CoS2Cl2 (space group C2/m, monoclinic), Se(S) (3-fold site), sublattice concentration 1/12 / r²SCAN / lattice parameter a: 5.879 Å / length of lattice vector b: 10.18 Å / lattice parameter c: 7.480 Å / average distance from the impurity site to the 3 nearest atoms: 2.282 Å / change in cell volume per atom: 1.368 %
scandium rhodium phosphide Sc2Rh5P2 (space group P4/mmm, tetragonal), Rh(i)[0], 36 atoms per supercell / DFT-LDA / density of states within about 0.4 eV of the Fermi energy: 0.464 states/eV per atom
Mg-Y-Sc-Al compound MgYScAl (space group F-43m, cubic) / vdW-DF3-opt2 / density of states within about 0.2 eV of the Fermi energy: 0.661 states/eV per atom / Fermi velocity averaged over the Fermi surface: 3.088 10⁵ m/s
Sn5CdTe5Se (space group Cm, monoclinic) / PET-MAD-S 1.6 (machine-learned potential) / ΔEf: -0.33 eV/atom